{"compound": "W3Al2MoN6", "space_group": "Cm", "method": "PET-OMat-S (machine-learned potential)", "remark": "doubtful: the cell and its end members may not have kept one structure", "energy of mixing from WMoN2 and WAlN2 in the Cm structure [meV/atom]": -37.16}
{"compound": "W₃AlMo₂N₆", "space_group": "Cm", "method": "PET-OMat-S (machine-learned potential)", "remark": "doubtful: the cell and its end members may not have kept one structure", "energy of mixing from WMoN2 and WAlN2 in the Cm structure [meV/atom]": 12.86}